Computed values

| Formula | Space group | Case | Functional | CBM depth below vacuum [eV] |
|---|---|---|---|---|
| In3Al2AsSb4 | C2 | (100) surface, 9.9 Å film | HISS | 3.86 |